Computed values

[r2SCAN+rVV10] α-cristobalite SiO2(101) with 4.9 single silanols per nm², band of the antisymmetric N-C stretch of CH3 bonded to N (mixed with the rock of CH3 bonded to N; skeletal bend at Si bonded to C, two N and O; the lower in wavenumber of 2 such; one mode per cell) at the reacting site after the step O-H* + SiMe2(NMe2)2 → O-SiMe(NMe2)2* + CH4, 1.6 nm² cell (remark: such values missed their lab check in r2SCAN+rVV10; the product may have lower forms): harmonic vibrational wavenumber ν̃ = 1158 cm-1
[rev-vdW-DF2] Ta(HCl)(NH)Cl2 adsorbed on N-terminated ε-TaN(10-11) (remark: some starts fell apart, so it may be short-lived): Bader charge on the adsorbate (net) = -0.62 e, work function change upon adsorption at one adsorbate per 1.12 nm² = -0.38 eV, highest harmonic vibrational frequency of the adsorbate = 3314 cm-1
[r2SCAN+rVV10] GeCl4 on clean TiN(100), molecular adsorbate, areal density 0.86 nm⁻² (remark: this method missed its lab check; partly dissociated, with a bond stretched by over 18%): adsorption energy E_ads (negative = exothermic) = -4.45 eV
[PBEsol on HSE06 geometries] beta-Ga2O3 [C2/m, monoclinic], gallium vacancy (V(Ga)), charge +1, spin 1, on the Ga site with 4 O at a mean 1.84 Å, about C1 symmetry, nucleus: Ga with 6 O at 1.91 to 2.17 Å, 4.48 Å from the atom with the most spin (remark: a lower, rearranged state exists; the state is in doubt; the isotropic part lacks core polarization): Fermi contact term for ⁶⁹Ga = -10.3 MHz, axial hyperfine coupling constant b of ⁶⁹Ga (with A∥ = a + 2b) = 0.77 MHz
[harmonic transition-state theory on optB88-vdW//rev-vdW-DF2] reaction cyclo[CH(SiI3)CHCHCHCH]* → cyclo[CH(SiI2)CHCHCHCH]* + I* on Si-terminated NbSi2(10-12) (remark: the same calculation in rev-vdW-DF2 missed its lab check on barriers; a bond is so stretched that an adsorbate may be little more than its pieces; the surface itself rearranges; the barrier may be too low, as DFT didn't follow the whole path): log₁₀(k_−1/s⁻¹), reverse step, per site with θ = 1 for each reacting adsorbate, T = 300 °C = -4.6
[HSE06] V_O with added N near the a-Al2O3/a-InGaZnO4 interface, 0.2 Å from interface 1 on the amorphous InGaZnO4 side (remark: one site in one model; a metastable level; the glass itself may hold the carrier; includes a wider rearrangement of the stack; this method missed its lab check): thermodynamic charge-state transition energy (+4/+3) measured from the valence band top of amorphous InGaZnO4 = 2.15 eV
[optB88-vdW//rev-vdW-DF2] reaction Rh(MeCp)* → Rh(cyclo[C(CH2)CHCHCHCH])* + H* on Rh(211) (remark: this method puts whole depositions too far uphill): reaction energy with each species adsorbed separately = -0.30 eV
[HSE06] polar orthorhombic (Pca21) HfO2 with Mo on 12.5% of the cation sites and compensating vacancies on 6.25% of the cation sites, stress-free, one quasi-random Hf26Mo4O64 cell, single domain, axis 1 the long one and 3 along the polarization as counted from fluorite (remark: not checked against measurements): elastic stiffness C11 = 199 GPa, elastic stiffness C22 = 318 GPa, elastic stiffness C33 = 329 GPa, elastic stiffness C23 = 108 GPa, elastic stiffness C13 = 56 GPa, elastic stiffness C12 = 88 GPa
[B3LYP-D4/C-PCM with no outer waters] [Ru(C6H8N3O2)(H2O)3]2+ in water, octahedral, doublet, ligand bound by 1 amine N, 1 carboxyl O and 1 ring N, protonated at ring N; ligand, in any protonation state: L-histidinate: distance from the Ru center to the coordinated carboxyl oxygen = 1.986 Å, Ru-N(ring) coordination bond length = 2.012 Å, Ru–N_amine bond distance = 2.065 Å, shortest Ru–O(aqua) bond length = 2.087 Å, maximum Ru–O(water) bond length = 2.151 Å
[ωB97M(2)//PBE0-D3(BJ)] the gas-phase reaction HfCp2(NMe2)2 → HfCp2(NMe2) + NMe2 (remark: not checked against measurements): BDE_298 = 318.7 kJ mol⁻¹
[PBEsol] Sc at the (10-12)[1-210] symmetric tilt grain boundary of hcp Ru, one solute per 0.69 nm² of boundary area (remark: only its sign in r2SCAN was checked against measurements): Rice-Wang change in work of separation per solute atom, solute at its most stable site on either fracture surface (negative if embrittling) = -1.33 eV
[ωB97M-V//ωB97X-D3(BJ)] gas-phase unimolecular decomposition of the C2F3I cation to CFICF + F⁺, parent molecule: trifluoroiodoethylene (remark: not checked against measurements): reaction energy for dissociation at 0 K = 13.68 eV
[r2SCAN + transition-state theory with a kT/h prefactor] oxygen atom at a regular site near the amorphous HfO2/amorphous In3GaZn2O8 interface, 3.9 Å into the amorphous In3GaZn2O8 from interface 2, total charge +1, reaction: O-H → H on another O, sought towards the channel's middle (remark: one path at one site in one model; the products have a lower arrangement; not checked against measurements): log10 kr (s⁻¹, ZPE-corrected, T = 125 °C) = 1.3, log10 kr (s⁻¹, ZPE-corrected, T = 400 °C) = 6.3
[r2SCAN on HSE06 geometries] 4H-SiC, cobalt atom occupying a silicon lattice site (Co(Si)), 4H polytype, charge -1, spin 2, on the hexagonal site of Si, about Cs symmetry, nucleus: C with 4 Si at 1.88 to 1.89 Å, 4.77 Å from the atom with the most spin, mean of 2 alike (remark: the ground state is unsure): local spin population from Voronoi analysis = 0.016 electrons
[rev-vdW-DF2] fully H-covered Si(111) surface (one terminal H per first-layer Si), band of the Si-H stretch of SiH bonded to three Si (the lower in wavenumber of 2 such; one mode per cell) at the reacting site after the step Si-H* + SiMe3(NMe2) → Si-SiMe3* + HNMe2, lateral cell size 1.2 nm² (remark: the product may have lower forms): harmonic vibrational wavenumber ν̃ = 2054 cm-1
[binary-encounter-Bethe (BEB) theory on Hartree-Fock orbitals with an ωB97M-V threshold] gaseous GeH3(iPr), name: isopropylgermane (remark: not checked against measurements): total ionisation cross section σ_ion for 12 eV electrons = 0.296 Å², total ionisation cross section σ_ion for 15 eV electrons = 1.56 Å², total ionisation cross section σ_ion for 20 eV electrons = 4.53 Å², total ionisation cross section σ_ion for 30 eV electrons = 8.83 Å², total ionisation cross section σ_ion for 50 eV electrons = 12.1 Å², total ionisation cross section σ_ion for 70 eV electrons = 12.6 Å²